Simulation summary

| Formula | Symmetry | Theory | Result |
|---|---|---|---|
| Ag6Au5Ga | C2/m, No. 12 | r2SCAN | electrons per atom (filled shells, Ag 4d) 9.9; band centre from the Fermi level (filled shells, Ag 4d) -4.82 eV; electrons per atom (filled shells, Au 5d) 9.8; band centre from the Fermi level (filled shells, Au 5d) -4.45 eV; electrons per atom (filled shells, Ga 4s) 1.5; band centre from the Fermi level (filled shells, Ga 4s) -6.45 eV |
| Ag3In2GaSe6 | C2 | r2SCAN+rVV10 | electrons per atom (filled shells, Ag 4d) 9.8; band centre from the valence band top (filled shells, Ag 4d) -3.26 eV; electrons per atom (filled shells, In 5s) 1.0; band centre from the valence band top (filled shells, In 5s) -6.36 eV; electrons per atom (filled shells, In 5p) 1.6; electrons per atom (filled shells, Ga 4s) 1.0 |
| CsRbKI3 | P21/m | r2SCAN+rVV10 | electrons per atom (filled shells, Cs 5p) 6.0; band centre from the valence band top (filled shells, Cs 5p) -7.12 eV; electrons per atom (filled shells, Rb 4p) 6.0; band centre from the valence band top (filled shells, Rb 4p) -9.65 eV; electrons per atom (filled shells, K 3p) 6.0; band centre from the valence band top (filled shells, K 3p) -12.71 eV |
| LaSc2Mg9 | R-3m | r2SCAN | electrons per atom (filled shells, La 5d) 3.0; band centre from the Fermi level (filled shells, La 5d) -1.30 eV; electrons per atom (filled shells, La 4f) 0.1; band centre from the Fermi level (filled shells, La 4f) -0.79 eV; electrons per atom (filled shells, Sc 3d) 1.9; band centre from the Fermi level (filled shells, Sc 3d) -0.78 eV |
| Ce3Cs4LaSe8 | R-3m, No. 166 | r2SCAN+rVV10 | electrons per atom (filled shells, Ce 4f) 1.2; band centre from the valence band top (filled shells, Ce 4f) -0.24 eV; electrons per atom (filled shells, Se 4p) 4.8; band centre from the valence band top (filled shells, Se 4p) -2.55 eV |
| AlCu4GaTi2 | P4/mmm, No. 123 | r2SCAN | electrons per atom (filled shells, Ga 4p) 3.0; band centre from the Fermi level (filled shells, Ga 4p) -3.79 eV; electrons per atom (filled shells, Al 3p) 2.9; band centre from the Fermi level (filled shells, Al 3p) -3.72 eV |
| Ag6Mg8Zn | R-3, No. 148 | r2SCAN | electrons per atom (filled shells, Ag 4d) 9.9; band centre from the Fermi level (filled shells, Ag 4d) -5.37 eV; electrons per atom (filled shells, Zn 3d) 10; band centre from the Fermi level (filled shells, Zn 3d) -7.50 eV |
| Y2Rh5CuB2 | P4/mbm | r2SCAN | electrons per atom (filled shells, Y 4d) 2.0; band centre from the Fermi level (filled shells, Y 4d) -3.21 eV; electrons per atom (filled shells, Rh 4d) 8.3; band centre from the Fermi level (filled shells, Rh 4d) -2.80 eV; electrons per atom (filled shells, Cu 3d) 9.7; band centre from the Fermi level (filled shells, Cu 3d) -2.27 eV |
| ScPdAg | Cmcm | r2SCAN | electrons per atom (filled shells, Sc 3d) 1.8; band centre from the Fermi level (filled shells, Sc 3d) -2.40 eV; electrons per atom (filled shells, Pd 4d) 9.3; band centre from the Fermi level (filled shells, Pd 4d) -3.48 eV; electrons per atom (filled shells, Ag 4d) 9.8; band centre from the Fermi level (filled shells, Ag 4d) -5.29 eV |
| Al5N3O3 | Pmm2, No. 25 | r2SCAN | electrons per atom (filled shells, Al 3p) 0.8; band centre from the valence band top (filled shells, Al 3p) -3.51 eV; electrons per atom (filled shells, O 2p) 5.2; band centre from the valence band top (filled shells, O 2p) -3.10 eV; electrons per atom (filled shells, N 2p) 4.6; band centre from the valence band top (filled shells, N 2p) -2.53 eV |
| Yb4Mn2Sn5 | C2/m | r2SCAN | electrons per atom (filled shells, Yb 5d) 1.8; band centre from the Fermi level (filled shells, Yb 5d) -3.29 eV; electrons per atom (filled shells, Yb 4f) 13.8; band centre from the Fermi level (filled shells, Yb 4f) -0.29 eV; electrons per atom (filled shells, Mn 3d) 5.5; band centre from the Fermi level (filled shells, Mn 3d) -3.52 eV |
| AgBaF6Pd | P1, No. 1 | r2SCAN | electrons per atom (filled shells, Ag 4d) 9.9; band centre from the valence band top (filled shells, Ag 4d) -1.02 eV; electrons per atom (filled shells, Ba 5p) 5.9; band centre from the valence band top (filled shells, Ba 5p) -10.45 eV; electrons per atom (filled shells, Pd 4d) 8.0; band centre from the valence band top (filled shells, Pd 4d) -3.05 eV |
| La3MgSr3Te8 | R-3m, No. 166 | r2SCAN+rVV10 | electrons per atom (filled shells, La 5d) 1.9; electrons per atom (filled shells, La 4f) 0.2; band centre from the Fermi level (filled shells, La 4f) -2.68 eV; electrons per atom (filled shells, Te 5s) 1.7; band centre from the Fermi level (filled shells, Te 5s) -11.61 eV; electrons per atom (filled shells, Te 5p) 4.9 |
| CuGe2IrY | I-4m2, No. 119 | r2SCAN | electrons per atom (filled shells, Ge 4s) 1.3; band centre from the Fermi level (filled shells, Ge 4s) -9.74 eV; electrons per atom (filled shells, Ge 4p) 3.0; band centre from the Fermi level (filled shells, Ge 4p) -4.02 eV |
| HMg2P | R-3m, No. 166 | r2SCAN | electrons per atom (filled shells, P 3p) 5.1; band centre from the valence band top (filled shells, P 3p) -1.66 eV; electrons per atom (filled shells, H 1s) 1.7; band centre from the valence band top (filled shells, H 1s) -3.26 eV |
| Bi3GaHf2 | P-4m2, No. 115 | r2SCAN | electrons per atom (filled shells, Hf 5d) 3.1; band centre from the Fermi level (filled shells, Hf 5d) -1.98 eV; electrons per atom (filled shells, Ga 4s) 1.2; band centre from the Fermi level (filled shells, Ga 4s) -6.02 eV; electrons per atom (filled shells, Ga 4p) 2.2; electrons per atom (filled shells, Bi 6s) 1.6 |
| NiPd2Sb2 | Ibam, No. 72 | r2SCAN | electrons per atom (filled shells, Ni 3d) 8.9; band centre from the Fermi level (filled shells, Ni 3d) -1.93 eV; electrons per atom (filled shells, Pd 4d) 9.3; band centre from the Fermi level (filled shells, Pd 4d) -3.24 eV; electrons per atom (filled shells, Sb 5s) 1.7; band centre from the Fermi level (filled shells, Sb 5s) -9.60 eV |
| B6OsTb2 | Pbam, No. 55 | r2SCAN | electrons per atom (filled shells, Tb 5d) 2.1; band centre from the Fermi level (filled shells, Tb 5d) -4.15 eV; electrons per atom (filled shells, Os 5d) 6.6; band centre from the Fermi level (filled shells, Os 5d) -3.57 eV; electrons per atom (filled shells, B 2p) 2.4; band centre from the Fermi level (filled shells, B 2p) -4.50 eV |
| CuGa2Ru | Cmme, No. 67 | r2SCAN | electrons per atom (filled shells, Ga 4p) 2.2; band centre from the Fermi level (filled shells, Ga 4p) -4.12 eV |
| AsMnNa | P4/nmm, No. 129 | r2SCAN | electrons per atom (filled shells, Mn 3d) 5.5; band centre from the valence band top (filled shells, Mn 3d) -2.99 eV; electrons per atom (filled shells, As 4s) 1.7; band centre from the valence band top (filled shells, As 4s) -10.73 eV; electrons per atom (filled shells, As 4p) 4.5; band centre from the valence band top (filled shells, As 4p) -2.55 eV |
| AgAu6Ga2 | Amm2, No. 38 | r2SCAN | electrons per atom (filled shells, Ag 4d) 9.8; band centre from the Fermi level (filled shells, Ag 4d) -4.59 eV; electrons per atom (filled shells, Au 5d) 9.7; band centre from the Fermi level (filled shells, Au 5d) -4.59 eV; electrons per atom (filled shells, Ga 4s) 1.4; band centre from the Fermi level (filled shells, Ga 4s) -6.35 eV |
| La2CoCuAg | P21/m | r2SCAN | electrons per atom (filled shells, Cu 3d) 9.7; band centre from the Fermi level (filled shells, Cu 3d) -3.17 eV; electrons per atom (filled shells, Ag 4d) 9.8; band centre from the Fermi level (filled shells, Ag 4d) -5.13 eV |
| Ru2Se3Te | Pm, No. 6 | r2SCAN+rVV10 | electrons per atom (filled shells, Se 4p) 4.2; band centre from the Fermi level (filled shells, Se 4p) -4.39 eV |
| Ca2O8Sn2Ti | C2/m, No. 12 | r2SCAN | electrons per atom (filled shells, Ti 3d) 1.9; band centre from the valence band top (filled shells, Ti 3d) -2.87 eV; electrons per atom (filled shells, Sn 5s) 0.7; band centre from the valence band top (filled shells, Sn 5s) -5.79 eV; electrons per atom (filled shells, Sn 5p) 0.9; band centre from the valence band top (filled shells, Sn 5p) -3.33 eV |
| La3Cu4In7 | C2/m | r2SCAN | electrons per atom (filled shells, In 5s) 1.1; band centre from the Fermi level (filled shells, In 5s) -5.59 eV; electrons per atom (filled shells, In 5p) 2.2; band centre from the Fermi level (filled shells, In 5p) -2.56 eV |
| C18H14N4O2S | P-1, No. 2 | r2SCAN+rVV10 | electrons per atom (filled shells, C 2p) 2.7; band centre from the valence band top (filled shells, C 2p) -5.40 eV; electrons per atom (filled shells, H 1s) 0.7; band centre from the valence band top (filled shells, H 1s) -6.19 eV; electrons per atom (filled shells, O 2p) 4.4; band centre from the valence band top (filled shells, O 2p) -4.39 eV |
| Cs2CuCrS4 | C2/c | r2SCAN+rVV10 | electrons per atom (filled shells, Cs 5p) 6.0; band centre from the valence band top (filled shells, Cs 5p) -8.44 eV; electrons per atom (filled shells, Cu 3d) 9.5; band centre from the valence band top (filled shells, Cu 3d) -2.97 eV; electrons per atom (filled shells, Cr 3d) 5.0; band centre from the valence band top (filled shells, Cr 3d) -3.13 eV |
| Cl6Hg3Se2Zr | P2_1/c, No. 14 | r2SCAN+rVV10 | electrons per atom (filled shells, Hg 5d) 9.9; band centre from the valence band top (filled shells, Hg 5d) -5.46 eV; electrons per atom (filled shells, Zr 4d) 2.4; electrons per atom (filled shells, Se 4p) 4.6; band centre from the valence band top (filled shells, Se 4p) -1.80 eV; electrons per atom (filled shells, Cl 3p) 5.5 |
| β-barium hydroxide | - | r2SCAN | electrons per atom (filled shells, Ba 5p) 5.9; band centre from the valence band top (filled shells, Ba 5p) -10.05 eV; electrons per atom (filled shells, O 2p) 5.2; band centre from the valence band top (filled shells, O 2p) -1.54 eV; electrons per atom (filled shells, H 1s) 0.3; band centre from the valence band top (filled shells, H 1s) -4.35 eV |
| H3KO6Se2 | P2_1/c, No. 14 | r2SCAN+rVV10 | electrons per atom (filled shells, O 2p) 4.9; band centre from the valence band top (filled shells, O 2p) -2.68 eV |
| Ag3La2Sn4Zn | P-4m2, No. 115 | r2SCAN | electrons per atom (filled shells, La 5d) 2.1; band centre from the Fermi level (filled shells, La 5d) -2.22 eV; electrons per atom (filled shells, La 4f) 0.2; band centre from the Fermi level (filled shells, La 4f) -1.38 eV; electrons per atom (filled shells, Ag 4d) 9.8; band centre from the Fermi level (filled shells, Ag 4d) -5.47 eV |
| Ge2Th3 | P4/mbm, No. 127 | r2SCAN | electrons per atom (filled shells, Th 6d) 2.9; band centre from the Fermi level (filled shells, Th 6d) -1.67 eV; electrons per atom (filled shells, Th 5f) 0.4; band centre from the Fermi level (filled shells, Th 5f) -1.27 eV; electrons per atom (filled shells, Ge 4s) 1.3; band centre from the Fermi level (filled shells, Ge 4s) -8.25 eV |